Calculated properties

TPSS gives Fe3 O4 (Fd-3m) ((110) in-plane biaxial strain of +1.6%, no out-of-plane cell relaxation) (remark: not the ground state) a mean density of states in a window of roughly ±0.4 eV centred on E$_F$ of 0.691 states/eV per atom, a spin polarization ratio near the Fermi energy of -96.69 % and a largest on-site spin moment of 3.508 Bohr magnetons. Measurements on unstrained Fe3 O4 (Fd-3m) find an ordered moment of 3.7 μB (powder, for Fe, 298 K, B (octahedral) site, room temperature uncertain).

GGA-PBE gives ZrTa2N3 (C2/m) (+0.75% uniaxial strain along [001]) a mean density of states in a window of roughly ±0.4 eV centred on E$_F$ of 0.393 states/eV per atom, an energy difference ΔE with respect to the unstrained lattice of 0.660 meV atom⁻¹ and a uniaxial stress σ (positive in tension) of 2.550 GPa.